Computed values

Co12Sc2Si7 in P-6
functional: r2SCAN meta-GGA
modulus of rigidity: 89 GPa
Young modulus: 231 GPa

NbNaS2 in P6_3/mmc
functional: HSE06 with spin-orbit coupling
computed band-gap energy: 1.14 eV

Ga5Sr6N(10-14) slab in R-3c
functional: RPBE
RPBE molecular adsorption energy of NH3: -0.52 eV

Pd2Si (palladium silicide) in P-62m, V_Pd^0, in the palladium-rich limit
functional: r2SCAN meta-GGA
energy of formation: 1.56 eV

Cu3NaSb2(001) slab in C2/m
functional: r2SCAN meta-GGA
workfunction: 3.53 eV

VP4 in C2/c
functional: r2SCAN meta-GGA
volume: 16.6 Å³/atom

Y4Se7(001) slab in P-42m
functional: r²SCAN+rVV10
workfunction: 5.11 eV

HfMn24Si7O32F16 in Cm
functional: r²SCAN+U
B_0: 114 GPa

ZnNa2Se2 in Ibam, V_Se^0
functional: HSE06 hybrid DFT
change in total supercell magnetisation on introducing a vacancy: 0.00 μB

NiNb2Si2(112) slab in Immm, spin polarisation off
functional: r2SCAN meta-GGA
workfunction: 4.59 eV

Ca2SbH in P4/nmm
functional: r2SCAN meta-GGA
B_0: 45 GPa

Nd3SbSe2 in Immm
functional: r2SCAN meta-GGA
remark: 4f levels left out
computed band-gap energy: 0.00 eV

Ti9C2N4 in P-3c1
functional: r2SCAN meta-GGA
theoretical density: 4.97 g/cc
formation energy ΔE_cp relative to the most competing phases: 104 meV atom⁻¹
atomization energy per atom: 6.44 eV/atom
electronic density of states at the Fermi level N(E_F): 0.68 per eV per atom

Sn3InTe4 in P4/mmm
functional: r²SCAN+rVV10
theoretical density: 6.52 g/cc
formation energy ΔE_cp relative to the most competing phases: 20 meV atom⁻¹
atomization energy per atom: 3.19 eV/atom
electronic density of states at the Fermi level N(E_F): 0.19 per eV per atom

BiO(NO3) (bismuthyl nitrate) in Aem2
functional: HSE06 hybrid DFT
computed direct band gap: 4.42 eV

MAX-phase GaV2C(0001) slab
functional: the study of adsorption in the RPA (on RPBE's orbitals and structures)
RPA energy of atop CO relative to its most stable non-atop site: 0.47 eV